Relaxed structures from a DFT study of SiH2OCH(CH3)2 adsorbed on Si/Ti-terminated Ti5Si3(0001)

They can include metastable forms and reference structures, such as a clean host or a free molecule. Learned potentials proposed many of the starting structures, and made any amorphous part.

A slab (C3H9OSi37Ti54, net moment 2.4 μB), relaxed in rev-vdW-DF2 with the first 48 atoms held:
104
Lattice="12.894 0 0 -6.447 11.1665 0 0 0 25" pbc="T T F"
Si 6.447 0.807 6
Si 2.525 1.458 6
Si 10.369 1.458 6
Ti 0 1.858 6
Ti 4.838 2.793 6
Ti 8.056 2.793 6
Si 0 4.529 6
Si 3.922 5.18 6
Si 8.972 5.18 6
Ti 6.447 5.58 6
Ti -1.609 6.515 6
Ti 1.609 6.515 6
Si 6.447 8.251 6
Si -2.525 8.902 6
Si 2.525 8.902 6
Ti 0 9.303 6
Ti -4.838 10.237 6
Ti 4.838 10.237 6
Ti 4.298 0 7.276
Ti 8.596 0 7.276
Ti -2.149 3.722 7.276
Ti 2.149 3.722 7.276
Ti -4.298 7.444 7.276
Ti 4.298 7.444 7.276
Ti 1.609 0.929 8.552
Ti 11.285 0.929 8.552
Ti 6.447 1.864 8.552
Si 3.922 2.264 8.552
Si 8.972 2.264 8.552
Si 0 2.915 8.552
Ti 4.838 4.651 8.552
Ti 8.056 4.651 8.552
Ti 0 5.586 8.552
Si -2.525 5.987 8.552
Si 2.525 5.987 8.552
Si 6.447 6.637 8.552
Ti -1.609 8.373 8.552
Ti 1.609 8.373 8.552
Ti 6.447 9.308 8.552
Si -3.922 9.709 8.552
Si 3.922 9.709 8.552
Si 0 10.36 8.552
Ti 4.298 0 9.829
Ti 8.596 0 9.829
Ti -2.149 3.722 9.829
Ti 2.149 3.722 9.829
Ti -4.298 7.444 9.829
Ti 4.298 7.444 9.829
Ti 1.56 6.544 11.041
Ti -0.001 9.282 11.044
Si 6.448 0.772 11.108
Si 2.553 1.468 11.081
Si 10.342 1.47 11.084
Ti 0.001 1.817 11.077
Ti 4.861 2.815 11.089
Ti 8.032 2.808 11.084
Si 3.868 5.212 11.127
Si 9.008 5.199 11.111
Ti 6.441 5.549 11.088
Ti -1.581 6.534 11.054
Si 6.449 8.223 11.08
Si -2.556 8.921 11.085
Si 2.554 8.92 11.102
Ti -4.865 10.252 11.075
Ti 4.867 10.253 11.084
Si -0.001 4.492 11.15
Ti 4.288 0.006 12.539
Ti 8.62 0.001 12.543
Ti 2.142 3.68 12.537
Ti 10.745 3.69 12.542
Ti 4.33 7.477 12.535
Ti 8.575 7.453 12.532
Ti -1.546 8.33 13.418
Ti 1.635 0.915 13.46
Ti 11.256 0.93 13.468
Ti 6.446 1.868 13.469
Ti 4.836 4.646 13.48
Ti 8.053 4.644 13.471
Si 2.539 5.985 13.53
Ti 1.606 8.372 13.523
Ti 6.459 9.295 13.465
Si -2.527 5.989 13.592
Si 0.001 10.355 13.619
Si 3.958 2.276 13.702
Si 8.933 2.278 13.699
Si -0.002 2.837 13.665
Ti -0.009 5.522 13.669
Si 6.448 6.593 13.701
Si -3.932 9.71 13.668
Si 3.962 9.727 13.7
Si 0.078 7.533 15.374
H 1.51 8.162 15.542
O 0.222 5.846 15.747
H -1.518 3.837 16.299
H 1.047 3.378 16.438
H -0.716 8.066 16.535
C 0.01 5.178 17.041
H -2.152 5.37 16.954
C -1.388 4.591 17.09
C 1.114 4.152 17.217
H 2.103 4.626 17.15
H 0.11 5.974 17.799
H -1.555 4.107 18.064
H 1.02 3.668 18.2

A slab (C3H9OSi37Ti54, net moment 0.1 μB), relaxed in rev-vdW-DF2 with the first 48 atoms held:
104
Lattice="12.894 0 0 -6.447 11.1665 0 0 0 25" pbc="T T F"
Si 6.447 0.807 6
Si 2.525 1.458 6
Si 10.369 1.458 6
Ti 0 1.858 6
Ti 4.838 2.793 6
Ti 8.056 2.793 6
Si 0 4.529 6
Si 3.922 5.18 6
Si 8.972 5.18 6
Ti 6.447 5.58 6
Ti -1.609 6.515 6
Ti 1.609 6.515 6
Si 6.447 8.251 6
Si -2.525 8.902 6
Si 2.525 8.902 6
Ti 0 9.303 6
Ti -4.838 10.237 6
Ti 4.838 10.237 6
Ti 4.298 0 7.276
Ti 8.596 0 7.276
Ti -2.149 3.722 7.276
Ti 2.149 3.722 7.276
Ti -4.298 7.444 7.276
Ti 4.298 7.444 7.276
Ti 1.609 0.929 8.552
Ti 11.285 0.929 8.552
Ti 6.447 1.864 8.552
Si 3.922 2.264 8.552
Si 8.972 2.264 8.552
Si 0 2.915 8.552
Ti 4.838 4.651 8.552
Ti 8.056 4.651 8.552
Ti 0 5.586 8.552
Si -2.525 5.987 8.552
Si 2.525 5.987 8.552
Si 6.447 6.637 8.552
Ti -1.609 8.373 8.552
Ti 1.609 8.373 8.552
Ti 6.447 9.308 8.552
Si -3.922 9.709 8.552
Si 3.922 9.709 8.552
Si 0 10.36 8.552
Ti 4.298 0 9.829
Ti 8.596 0 9.829
Ti -2.149 3.722 9.829
Ti 2.149 3.722 9.829
Ti -4.298 7.444 9.829
Ti 4.298 7.444 9.829
Ti 4.864 2.813 11.049
Ti 8.008 2.823 11.037
Ti 6.447 5.559 11.047
Si 6.446 0.771 11.139
Si 2.561 1.478 11.115
Si 10.313 1.491 11.128
Ti -0.006 1.828 11.089
Si 0.002 4.503 11.077
Si 3.891 5.199 11.091
Si 9.001 5.198 11.101
Ti -1.58 6.532 11.085
Ti 1.582 6.532 11.075
Si 6.448 8.217 11.107
Si -2.552 8.915 11.086
Si 2.553 8.914 11.083
Ti 0.001 9.263 11.083
Ti -4.862 10.254 11.082
Ti 4.861 10.261 11.088
Ti 2.121 3.734 12.531
Ti -2.112 3.761 12.534
Ti -4.277 7.442 12.544
Ti 4.29 7.45 12.54
Ti -2.143 11.131 12.544
Ti 2.135 11.125 12.539
Ti 4.906 4.598 13.427
Ti 1.604 0.922 13.474
Ti 11.287 0.923 13.478
Si 8.991 2.265 13.516
Ti 8.062 4.659 13.524
Ti 0.014 5.575 13.464
Ti -1.638 8.38 13.473
Ti 1.635 8.361 13.463
Ti 6.445 9.312 13.469
Ti 6.436 1.823 13.634
Si 3.909 2.263 13.584
Si 6.447 6.631 13.627
Si 0 2.871 13.706
Si -2.482 6.009 13.704
Si 2.517 5.989 13.668
Si -3.962 9.722 13.693
Si 3.956 9.722 13.699
Si -0.001 10.285 13.684
Si 6.522 3.789 15.387
H 7.962 4.4 15.537
O 6.638 2.08 15.685
H 7.551 0.362 16.298
H 5.763 4.328 16.565
C 7.146 1.261 16.794
H 9.07 2.265 16.824
H 5.19 0.389 17.079
C 8.26 1.993 17.517
C 5.969 0.887 17.674
H 7.886 2.907 18.005
H 5.536 1.781 18.146
H 8.681 1.34 18.296
H 6.297 0.199 18.467

A slab (C3H9OSi37Ti54, net moment 2.5 μB), relaxed in rev-vdW-DF2 with the first 48 atoms held:
104
Lattice="12.894 0 0 -6.447 11.1665 0 0 0 25" pbc="T T F"
Si 6.447 0.807 6
Si 2.525 1.458 6
Si 10.369 1.458 6
Ti 0 1.858 6
Ti 4.838 2.793 6
Ti 8.056 2.793 6
Si 0 4.529 6
Si 3.922 5.18 6
Si 8.972 5.18 6
Ti 6.447 5.58 6
Ti -1.609 6.515 6
Ti 1.609 6.515 6
Si 6.447 8.251 6
Si -2.525 8.902 6
Si 2.525 8.902 6
Ti 0 9.303 6
Ti -4.838 10.237 6
Ti 4.838 10.237 6
Ti 4.298 0 7.276
Ti 8.596 0 7.276
Ti -2.149 3.722 7.276
Ti 2.149 3.722 7.276
Ti -4.298 7.444 7.276
Ti 4.298 7.444 7.276
Ti 1.609 0.929 8.552
Ti 11.285 0.929 8.552
Ti 6.447 1.864 8.552
Si 3.922 2.264 8.552
Si 8.972 2.264 8.552
Si 0 2.915 8.552
Ti 4.838 4.651 8.552
Ti 8.056 4.651 8.552
Ti 0 5.586 8.552
Si -2.525 5.987 8.552
Si 2.525 5.987 8.552
Si 6.447 6.637 8.552
Ti -1.609 8.373 8.552
Ti 1.609 8.373 8.552
Ti 6.447 9.308 8.552
Si -3.922 9.709 8.552
Si 3.922 9.709 8.552
Si 0 10.36 8.552
Ti 4.298 0 9.829
Ti 8.596 0 9.829
Ti -2.149 3.722 9.829
Ti 2.149 3.722 9.829
Ti -4.298 7.444 9.829
Ti 4.298 7.444 9.829
Ti -1.561 6.546 11.038
Ti 1.582 6.536 11.048
Ti 0 9.282 11.047
Si 6.446 0.773 11.107
Si 2.551 1.47 11.085
Si 10.34 1.47 11.084
Ti -0.001 1.819 11.084
Ti 4.862 2.81 11.083
Ti 8.033 2.816 11.086
Si 0.001 4.493 11.139
Si 3.884 5.201 11.116
Si 9.027 5.213 11.128
Ti 6.453 5.55 11.089
Si 6.445 8.225 11.077
Si -2.556 8.921 11.102
Si 2.554 8.921 11.089
Ti -4.868 10.254 11.083
Ti 4.864 10.254 11.077
Ti 4.277 0.001 12.544
Ti 8.604 0.003 12.54
Ti 2.144 3.686 12.544
Ti 10.76 3.682 12.54
Ti 4.325 7.458 12.532
Ti 8.559 7.481 12.534
Ti 1.541 8.32 13.426
Ti 1.637 0.935 13.473
Ti 11.258 0.918 13.464
Ti 6.449 1.868 13.469
Ti 4.842 4.645 13.474
Ti 8.054 4.645 13.478
Si -2.544 5.988 13.517
Ti -1.616 8.382 13.523
Ti 6.434 9.298 13.464
Ti 0.011 5.545 13.636
Si 2.538 5.985 13.582
Si 0 10.353 13.627
Si 3.962 2.279 13.697
Si 8.938 2.277 13.696
Si 0.001 2.841 13.686
Si 6.446 6.593 13.706
Si -3.963 9.731 13.7
Si 3.931 9.712 13.671
Si -0.074 7.514 15.387
H -1.515 8.12 15.537
O -0.189 5.805 15.686
H -1.014 4.059 16.336
H 0.685 8.053 16.564
C -0.666 4.992 16.811
H -2.637 5.899 16.783
H 1.33 4.234 17.149
C -1.828 5.682 17.497
C 0.516 4.707 17.718
H -1.51 6.624 17.971
H 0.894 5.637 18.169
H -2.231 5.028 18.284
H 0.214 4.026 18.527

A slab (C3H9OSi37Ti54, net moment 0.2 μB), relaxed in rev-vdW-DF2 with the first 48 atoms held:
104
Lattice="12.894 0 0 -6.447 11.1665 0 0 0 25" pbc="T T F"
Si 6.447 0.807 6
Si 2.525 1.458 6
Si 10.369 1.458 6
Ti 0 1.858 6
Ti 4.838 2.793 6
Ti 8.056 2.793 6
Si 0 4.529 6
Si 3.922 5.18 6
Si 8.972 5.18 6
Ti 6.447 5.58 6
Ti -1.609 6.515 6
Ti 1.609 6.515 6
Si 6.447 8.251 6
Si -2.525 8.902 6
Si 2.525 8.902 6
Ti 0 9.303 6
Ti -4.838 10.237 6
Ti 4.838 10.237 6
Ti 4.298 0 7.276
Ti 8.596 0 7.276
Ti -2.149 3.722 7.276
Ti 2.149 3.722 7.276
Ti -4.298 7.444 7.276
Ti 4.298 7.444 7.276
Ti 1.609 0.929 8.552
Ti 11.285 0.929 8.552
Ti 6.447 1.864 8.552
Si 3.922 2.264 8.552
Si 8.972 2.264 8.552
Si 0 2.915 8.552
Ti 4.838 4.651 8.552
Ti 8.056 4.651 8.552
Ti 0 5.586 8.552
Si -2.525 5.987 8.552
Si 2.525 5.987 8.552
Si 6.447 6.637 8.552
Ti -1.609 8.373 8.552
Ti 1.609 8.373 8.552
Ti 6.447 9.308 8.552
Si -3.922 9.709 8.552
Si 3.922 9.709 8.552
Si 0 10.36 8.552
Ti 4.298 0 9.829
Ti 8.596 0 9.829
Ti -2.149 3.722 9.829
Ti 2.149 3.722 9.829
Ti -4.298 7.444 9.829
Ti 4.298 7.444 9.829
Ti 4.856 2.804 11.047
Ti 8.006 2.82 11.037
Si 6.446 0.772 11.104
Si 2.555 1.474 11.107
Si 10.312 1.489 11.129
Ti -0.008 1.826 11.088
Si 0.004 4.499 11.083
Si 3.89 5.197 11.087
Si 9.002 5.199 11.136
Ti 6.444 5.547 11.05
Ti -1.575 6.535 11.084
Ti 1.582 6.531 11.076
Si 6.448 8.21 11.113
Si -2.55 8.919 11.086
Si 2.548 8.913 11.078
Ti 0 9.269 11.084
Ti -4.863 10.251 11.082
Ti 4.861 10.258 11.088
Ti 2.142 3.727 12.54
Ti -2.119 3.755 12.539
Ti -4.266 7.453 12.544
Ti 4.275 7.46 12.532
Ti -2.137 11.148 12.544
Ti 2.135 11.116 12.534
Ti 4.905 4.621 13.424
Ti 1.605 0.927 13.468
Ti 11.289 0.931 13.48
Ti 6.448 1.863 13.53
Si 8.983 2.247 13.519
Ti 0.022 5.567 13.464
Ti -1.628 8.397 13.472
Ti 1.625 8.368 13.464
Ti 6.45 9.318 13.47
Si 3.929 2.267 13.625
Ti 8.092 4.685 13.63
Si 6.441 6.644 13.586
Si 0.006 2.878 13.697
Si -2.459 6.026 13.688
Si 2.516 5.994 13.67
Si -3.954 9.734 13.694
Si 3.961 9.73 13.704
Si 0.002 10.313 13.703
Si 6.435 3.629 15.376
H 6.605 2.077 15.557
O 7.985 4.349 15.685
H 5.572 4.064 16.526
H 8.047 6.89 16.495
H 9.69 5.027 16.555
C 8.653 4.85 16.889
C 8.02 6.161 17.319
H 9.069 2.835 17.564
H 6.974 6.012 17.627
C 8.629 3.765 17.95
H 8.574 6.58 18.171
H 7.6 3.561 18.283
H 9.211 4.088 18.825

A slab (C3H9OSi37Ti54, net moment 2.4 μB), relaxed in rev-vdW-DF2 with the first 48 atoms held:
104
Lattice="12.894 0 0 -6.447 11.1665 0 0 0 25" pbc="T T F"
Si 6.447 0.807 6
Si 2.525 1.458 6
Si 10.369 1.458 6
Ti 0 1.858 6
Ti 4.838 2.793 6
Ti 8.056 2.793 6
Si 0 4.529 6
Si 3.922 5.18 6
Si 8.972 5.18 6
Ti 6.447 5.58 6
Ti -1.609 6.515 6
Ti 1.609 6.515 6
Si 6.447 8.251 6
Si -2.525 8.902 6
Si 2.525 8.902 6
Ti 0 9.303 6
Ti -4.838 10.237 6
Ti 4.838 10.237 6
Ti 4.298 0 7.276
Ti 8.596 0 7.276
Ti -2.149 3.722 7.276
Ti 2.149 3.722 7.276
Ti -4.298 7.444 7.276
Ti 4.298 7.444 7.276
Ti 1.609 0.929 8.552
Ti 11.285 0.929 8.552
Ti 6.447 1.864 8.552
Si 3.922 2.264 8.552
Si 8.972 2.264 8.552
Si 0 2.915 8.552
Ti 4.838 4.651 8.552
Ti 8.056 4.651 8.552
Ti 0 5.586 8.552
Si -2.525 5.987 8.552
Si 2.525 5.987 8.552
Si 6.447 6.637 8.552
Ti -1.609 8.373 8.552
Ti 1.609 8.373 8.552
Ti 6.447 9.308 8.552
Si -3.922 9.709 8.552
Si 3.922 9.709 8.552
Si 0 10.36 8.552
Ti 4.298 0 9.829
Ti 8.596 0 9.829
Ti -2.149 3.722 9.829
Ti 2.149 3.722 9.829
Ti -4.298 7.444 9.829
Ti 4.298 7.444 9.829
Ti -1.584 6.529 11.05
Ti 1.583 6.529 11.049
Ti 0 9.255 11.028
Si 6.447 0.746 11.129
Si 2.55 1.473 11.082
Si 10.343 1.474 11.084
Ti 0 1.823 11.072
Ti 4.868 2.804 11.088
Ti 8.026 2.804 11.086
Si 0 4.494 11.098
Si 3.888 5.201 11.112
Si 9.005 5.2 11.111
Ti 6.447 5.55 11.084
Si 6.447 8.222 11.088
Si -2.555 8.92 11.108
Si 2.554 8.919 11.107
Ti -4.867 10.255 11.084
Ti 4.866 10.255 11.086
Ti 4.256 0.005 12.541
Ti 8.637 0.001 12.541
Ti 2.151 3.706 12.536
Ti 10.744 3.709 12.536
Ti 4.315 7.465 12.544
Ti 8.579 7.463 12.544
Ti 0 5.651 13.447
Ti 1.617 0.944 13.463
Ti 11.275 0.945 13.464
Ti 6.447 1.874 13.477
Ti 4.84 4.647 13.47
Ti 8.053 4.647 13.47
Ti -1.622 8.371 13.543
Ti 1.62 8.37 13.545
Ti 6.447 9.279 13.478
Si -0.001 10.375 13.538
Si -2.525 5.987 13.622
Si 2.526 5.986 13.617
Si 3.953 2.284 13.698
Si 8.942 2.283 13.694
Si 0 2.888 13.654
Si 6.447 6.595 13.692
Si -3.969 9.732 13.703
Si 3.969 9.733 13.708
Si -0.003 7.618 15.321
H -1.296 8.533 15.485
H 1.292 8.531 15.485
H 0.022 4.961 15.614
C 0.016 5.31 16.689
O -0.009 6.751 16.73
H -2.139 5.157 16.811
H 2.174 5.227 16.811
H -1.267 3.667 17.267
H 1.351 3.71 17.267
C -1.249 4.766 17.325
C 1.297 4.807 17.325
H -1.291 5.068 18.382
H 1.329 5.11 18.382
